First-principles data

Calculations on an O atom (bonded to 3 Ga; 2.60 Å from the defect) at an O vacancy holding one H (charge -1; as H on metal; the missing O was bonded to 3 Ga; nearest metals Ga at 1.4 Å, Ga at 1.9 Å, Ga at 2.0 Å, Ga at 3.2 Å and Ga at 3.5 Å) in amorphous In-Ga mixed oxide with a molar In-to-Ga ratio of 1:5 with DFT (r2SCAN) (remark: such values missed their lab check; a learned potential made the glass; metals trap two of the electrons, and in HSE06 such forms are almost never as stable as charge +1) yield an electric quadrupole coupling constant C_Q of the O-17 nucleus of 4.04 MHz and an asymmetry parameter η of the electric field gradient tensor of 0.53.
With DD-r2SCAN, we obtain for Rh on Hf's site in HfZrO4 (space group Pc) (net spin 2 μB at charge +1 and 1 μB at charge 0) (remark: the host also self-traps holes; such barriers missed their lab check, and real ones can be far lower) an E_b (Marcus), hole capture, q = 0 of 0.05 eV.